{"compound": "ErGaO3", "space_group": "P63cm", "method": "r²SCAN, Reuss's bound at 300 K", "Reuss bulk modulus KR at 300 K (r2SCAN) [GPa]": 173.8}
{"compound": "MnGeO4", "space_group": "Pmn21", "method": "r²SCAN, Reuss's bound at 300 K", "Reuss bulk modulus KR at 300 K (r2SCAN) [GPa]": 239.3}
{"compound": "La3Au3As4", "space_group": "I-43d", "method": "r²SCAN, Reuss's bound at 300 K", "Reuss bulk modulus KR at 300 K (r2SCAN) [GPa]": 80.0}
{"compound": "zinc-blende cadmium monosulfide", "method": "r²SCAN, Reuss's bound at 300 K", "Reuss bulk modulus KR at 300 K (r2SCAN) [GPa]": 59.4, "measured": "CdS (hexagonal, P63mc): bulk modulus = 61.4 GPa (single crystal, 293 K, Reuss value from single-crystal elastic constants)"}
{"compound": "wolframite indium orthotantalate", "space_group": "P2/c, No. 13", "method": "r²SCAN, Reuss's bound at 300 K", "Reuss bulk modulus KR at 300 K (r2SCAN) [GPa]": 185.5, "measured": "bulk modulus = 179 GPa (wolframite)"}
{"compound": "Pd3USe4", "space_group": "Pm-3n", "method": "r²SCAN, Reuss's bound at 300 K", "Reuss bulk modulus KR at 300 K (r2SCAN) [GPa]": 91.3}
{"compound": "orthorhombic Be₂GeO₄", "space_group": "Pnnm, No. 58", "method": "r²SCAN, Reuss's bound at 300 K", "Reuss bulk modulus KR at 300 K (r2SCAN) [GPa]": 211.2}
{"compound": "AlSi2As", "space_group": "P3m1", "method": "r²SCAN, Reuss's bound at 300 K", "Reuss bulk modulus KR at 300 K (r2SCAN) [GPa]": 83.1}
{"compound": "tetragonal Na₅Nd₄Si₄O₁₆F", "space_group": "I4̄, No. 82", "method": "r²SCAN, Reuss's bound at 300 K", "Reuss bulk modulus KR at 300 K (r2SCAN) [GPa]": 96.7}
{"compound": "Rb3KLi2Fe2F12", "space_group": "R3m", "method": "r²SCAN, Reuss's bound at 300 K", "Reuss bulk modulus KR at 300 K (r2SCAN) [GPa]": 38.7}
{"compound": "double perovskite Ba₂ScSbO₆", "method": "r²SCAN, Reuss's bound at 300 K", "Reuss bulk modulus KR at 300 K (r2SCAN) [GPa]": 147.1}
{"compound": "orthorhombic Lu₂ZrO₅", "space_group": "Cmcm, No. 63", "method": "r²SCAN, Reuss's bound at 300 K", "Reuss bulk modulus KR at 300 K (r2SCAN) [GPa]": 155.1}